DFT results

We ran PET-OMat-S (machine-learned potential) on orthorhombic Ca2Zn4AlSn3 in C222 and found that its bulk modulus is 49 GPa.
We ran r2SCAN on CdO in Fm-3m (on the lattice of CaO) and found that its bulk modulus is 115 GPa. Experimentally, unstrained CdO (halite, Fm-3m) has a bulk modulus of 148 GPa (static compression).
We ran PBEsol on orthorhombic MnGa2PO8 in Cmmm and found that its bulk modulus is 211 GPa.
We ran PBEsol on tetragonal La2Cu4P3 in I-4m2 and found that its bulk modulus is 106 GPa.